Crystal & Method & ρ × λ parallel to the c axis [10⁻¹⁶ Ω m²] & Energy relative to the β-Sn phase [meV per atom] \\
\hline
hexagonal close-packed elemental tin & PBEsol & 6.590 & 25.33 \\